Task: estimate the r²SCAN+rVV10 result for C5H4INO (P2_1/c).
Answer: mean Bader charge (C) 0.31 e, mean Bader charge (H) 0.21 e, mean Bader charge (O) -1.21 e, mean Bader charge (N) -1.35 e and mean Bader charge (I) 0.14 e

Task: estimate the r2SCAN meta-GGA result for MoRhIr4 (Cmmm).
Answer: mean Bader charge (Mo) 1.21 e, mean Bader charge (Rh) -0.14 e and mean Bader charge (Ir) -0.27 e

Q: What does r2SCAN meta-GGA give for Y2NiGa3 (Cm)?
A: The mean Bader charge (Y) is 1.61 e, the mean Bader charge (Ni) is -0.94 e and the mean Bader charge (Ga) is -0.76 e.

Task: estimate the r²SCAN+rVV10 result for Cs2AgLaBr6 (Fm-3m).
Answer: mean Bader charge (Cs) 0.88 e, mean Bader charge (Ag) 0.56 e, mean Bader charge (La) 1.97 e and mean Bader charge (Br) -0.71 e

Q: What does r2SCAN meta-GGA give for YAl2B28 (P1)?
A: The mean Bader charge (Y) is 1.90 e, the mean Bader charge (Al) is 2.20 e and the mean Bader charge (B) is -0.22 e.

Task: estimate the r2SCAN meta-GGA result for Na2NbSe3 (P-1).
Answer: mean Bader charge (Na) 0.85 e, mean Bader charge (Nb) 1.65 e and mean Bader charge (Se) -1.12 e

Task: estimate the r2SCAN meta-GGA result for TaVCoPt (Pmmm).
Answer: mean Bader charge (Ta) 1.08 e, mean Bader charge (V) 0.96 e, mean Bader charge (Co) -0.37 e and mean Bader charge (Pt) -1.67 e

Task: estimate the r2SCAN meta-GGA result for Ca4Pt2In5 (P2/m).
Answer: mean Bader charge (Ca) 1.36 e, mean Bader charge (Pt) -1.48 e and mean Bader charge (In) -0.50 e

Q: What does r2SCAN meta-GGA give for Ca2LaZn (P4mm)?
A: The mean Bader charge (Ca) is 0.80 e, the mean Bader charge (La) is 0.16 e and the mean Bader charge (Zn) is -1.76 e.

Q: What does r2SCAN meta-GGA give for CaAg2Au4Al (R-3m)?
A: The mean Bader charge (Ca) is 1.42 e, the mean Bader charge (Ag) is 0.06 e, the mean Bader charge (Au) is -0.84 e and the mean Bader charge (Al) is 1.82 e.

Q: What does r2SCAN meta-GGA give for Sr4CaSi3 (I4/mcm)?
A: The mean Bader charge (Sr) is 1.27 e, the mean Bader charge (Ca) is 1.30 e and the mean Bader charge (Si) is -2.13 e.

Q: What does r²SCAN+rVV10 give for K3PbIn3Br8 (R-3m)?
A: The mean Bader charge (K) is 0.84 e, the mean Bader charge (Pb) is 1.19 e, the mean Bader charge (In) is 0.73 e and the mean Bader charge (Br) is -0.74 e.

Q: What does r2SCAN meta-GGA give for Ni6RhPt5 (Immm)?
A: The mean Bader charge (Ni) is 0.40 e, the mean Bader charge (Rh) is -0.08 e and the mean Bader charge (Pt) is -0.46 e.

Task: estimate the r2SCAN meta-GGA result for V12IrGe3 (Pmmm).
Answer: mean Bader charge (V) 0.55 e, mean Bader charge (Ir) -2.40 e and mean Bader charge (Ge) -1.40 e

Q: What does r²SCAN+rVV10 give for Ag2SbTe2Se (Cmc2_1)?
A: The mean Bader charge (Ag) is 0.20 e, the mean Bader charge (Sb) is 0.71 e, the mean Bader charge (Te) is -0.26 e and the mean Bader charge (Se) is -0.58 e.

Task: estimate the r2SCAN meta-GGA result for ordered Sr0.2Ca0.8Zn (P4/mmm).
Answer: mean Bader charge (Sr) 1.22 e, mean Bader charge (Ca) 1.29 e and mean Bader charge (Zn) -1.28 e

Q: What does r2SCAN meta-GGA give for BaMg9Rh2 (I4_1/amd)?
A: The mean Bader charge (Ba) is 1.10 e, the mean Bader charge (Mg) is 1.03 e and the mean Bader charge (Rh) is -5.20 e.

Q: What does r²SCAN+U+rVV10 give for saltonseaite (K3NaMnCl6) (R-3c)?
A: The mean Bader charge (K) is 0.86 e, the mean Bader charge (Na) is 0.88 e, the mean Bader charge (Mn) is 1.44 e and the mean Bader charge (Cl) is -0.82 e.

Q: What does r2SCAN meta-GGA give for In4Sn (C2/m)?
A: The mean Bader charge (In) is 0.04 e and the mean Bader charge (Sn) is -0.16 e.

Task: estimate the r2SCAN meta-GGA result for Sr6N3ClF2 (P-3m1).
Answer: mean Bader charge (Sr) 1.45 e, mean Bader charge (N) -2.00 e, mean Bader charge (Cl) -0.86 e and mean Bader charge (F) -0.91 e

Task: estimate the r2SCAN meta-GGA result for CaPt2Ge2 (P4/nmm).
Answer: mean Bader charge (Ca) 1.46 e, mean Bader charge (Pt) -1.09 e and mean Bader charge (Ge) 0.36 e

Q: What does r2SCAN meta-GGA give for Pb2IrF8 (C2/m)?
A: The mean Bader charge (Pb) is 1.66 e, the mean Bader charge (Ir) is 2.18 e and the mean Bader charge (F) is -0.69 e.

Q: What does r2SCAN meta-GGA give for cesium (Cmcm)?
A: The mean Bader charge (Cs) is 0.00 e.

Q: What does r²SCAN+U give for Cu2Ti3V(PO4)6 (P1)?
A: The mean Bader charge (Cu) is 1.06 e, the mean Bader charge (Ti) is 2.51 e, the mean Bader charge (V) is 2.13 e, the mean Bader charge (P) is 3.91 e and the mean Bader charge (O) is -1.47 e.

Task: estimate the r²SCAN+U result for CsAg2CeCl6 (R-3).
Answer: mean Bader charge (Cs) 0.91 e, mean Bader charge (Ag) 0.61 e, mean Bader charge (Ce) 2.10 e and mean Bader charge (Cl) -0.70 e

Q: What does r²SCAN+rVV10 give for C3H5CdNO2S (P212121)?
A: The mean Bader charge (N) is -1.13 e, the mean Bader charge (H) is 0.21 e, the mean Bader charge (Cd) is 1.16 e, the mean Bader charge (C) is 0.66 e, the mean Bader charge (O) is -1.27 e and the mean Bader charge (S) is -0.52 e.

Q: What does r2SCAN meta-GGA give for Cr2MnGeN (Pmm2)?
A: The mean Bader charge (Cr) is 0.92 e, the mean Bader charge (Mn) is 0.87 e, the mean Bader charge (Ge) is -1.01 e and the mean Bader charge (N) is -1.71 e.

Task: estimate the r²SCAN+rVV10 result for C9H11FN2O3 (P-1).
Answer: mean Bader charge (C) 0.66 e, mean Bader charge (H) 0.09 e, mean Bader charge (O) -1.22 e, mean Bader charge (N) -1.29 e and mean Bader charge (F) -0.68 e

Task: estimate the r2SCAN meta-GGA result for MgPt2 (Cmcm).
Answer: mean Bader charge (Mg) 1.64 e and mean Bader charge (Pt) -0.82 e

Task: estimate the r2SCAN meta-GGA result for MgMnZrS4 (Imma).
Answer: mean Bader charge (Mg) 1.68 e, mean Bader charge (Mn) 1.31 e, mean Bader charge (Zr) 2.24 e and mean Bader charge (S) -1.31 e

Task: estimate the r2SCAN meta-GGA result for ScIr2Sn2 (Pmmn).
Answer: mean Bader charge (Sc) 1.63 e, mean Bader charge (Ir) -1.42 e and mean Bader charge (Sn) 0.60 e

Q: What does r²SCAN+U give for Mg2CrF6 (P42/mnm)?
A: The mean Bader charge (Mg) is 1.80 e, the mean Bader charge (Cr) is 1.62 e and the mean Bader charge (F) is -0.87 e.